DFT results

1. TiNb3MoNi in I4/mmm: PET-OMat-S (machine-learned potential) (remark: doubtful: the cell and its end members may not have kept one structure) energy of mixing from Ti4MoNi and Nb4MoNi in the P4/mmm structure -43.16 meV/atom